Calculated properties

Formula, Case, Method, Remark, O 1s BE shift (initial state only) vs. mean O BE of the defect-free film [eV], Defect-induced initial-state shift in the O 1s binding energy of the same atom [eV]
am-InGaZnO4, "O atom (bonded to 2 In and 2 Zn; 3.90 Å from the defect) at an O vacancy (charge 0; the missing O was bonded to 1 In, 1 Ga and 2 Zn; nearest metals In at 1.7 Å, Ga at 1.7 Å, Zn at 2.4 Å, Zn at 2.8 Å and In at 3.6 Å)", DFT-r2SCAN, not checked against measurements; a learned potential made the glass; with the core hole its sign may differ, 0.00, -0.21